First-principles data

| Formula | Space group | Case | Functional | n(0) (IPA) | Zero-frequency birefringence at the independent-particle level |
|---|---|---|---|---|---|
| Ba(N3)Cl | P21/m, no. 11 | gap: HSE06, wavelength: 589, thickness: 500 | r2SCAN+rVV10 with independent particles and HSE06's gap, at long wavelengths | 1.87 | 0.543 |
| tetragonal CsAuCl3 perovskite | - | gap: HSE06, wavelength: 589, thickness: 30 | r2SCAN with independent particles and HSE06's gap, at long wavelengths | 2.59 | 1.024 |